Computed values

Within RPBE on r²SCAN geometries, Bi on Ru's site in amorphous Ru80P20 (mean over sites) (remark: not checked against measurements; a learned potential made the glass; some hops end in hardly any well; only 2 sites gave a value; sites were chosen for an easy hop of the host's atom) is found to have a barrier to hop into a neighbouring Ru vacancy of 0.47 eV.

substitutional silver on an ruthenium site in a-Ru50Ti50 (mean of the per-site values) was studied in RPBE on r²SCAN geometries (remark: not checked against measurements; a learned potential made the glass; only 2 sites gave a value; sites were chosen for an easy hop of the host's atom), where its barrier to hop into a neighbouring Ru vacancy equals 0.35 eV.

Within PBEsol on r²SCAN geometries, substitutional boron on an ruthenium site in a-Ru72B28 (mean of the per-site values) (remark: not checked against measurements; a learned potential made the glass; sites were chosen for an easy hop of the host's atom) is found to have a barrier to hop into a neighbouring Ru vacancy of 0.97 eV.